Calculated properties

We ran MGGAC on Sr on the Cs site (Sr_{Cs}) in cesium hexachlororuthenate(IV) in Fm-3m (1 in 8) and found that its total magnetic moment per cell is 7 μB and its largest on-site spin moment is 1.594 μB.

When intermetallic Ru$_{6}$IrAg in P4/mmm is calculated with HSE12, the density of states within about 0.4 eV of the Fermi energy is 0.769 states/eV per atom.

When intermetallic ZrAuGa (11$\bar{2}$0) in P6$_{3}$mc (d$_{slab}$ = 6.5 Å) is calculated with PBEsol, the work function is 4.60 eV.

We ran HISS on P$_{Sb}$ in a sheet of SbBO$_{3}$ (on 1 of 6 sublattice sites) (remark: doubtful) and found that its ionization energy is 7.18 eV.

We ran mBEEF on neutral V$_{S}$ (site 4 of 6) in MgCdZn$_{4}$S$_{6}$ (magnesium cadmium zinc sulfide) in P3m1 (36-atom simulation cell) and found that its computed largest energy gap near the Fermi level is 2.071 eV and its computed energy separation between the highest filled and lowest empty states is 2.071 eV.

We ran OFR2 on Ta$_{Pt}$ in FeSi-type PtAl (on 1 of 32 sublattice sites) (remark: doubtful: it includes the strain energy of another functional's geometry) and found that its substitutional energy is 3.34 eV.

We ran BEEF-vdW on intermetallic RhPdZnAl (110) in P4mm (d$_{slab}$ = 8.5 Å) and found that its computed band gap is 0.00 eV.

We ran HSE06 on ordered In$_{0.8}$Ga$_{0.2}$P$_{0.2}$Sb$_{0.8}$ (010) in Cm (d$_{slab}$ = 4.5 Å) and found that its computed minimum direct band gap is 1.976 eV.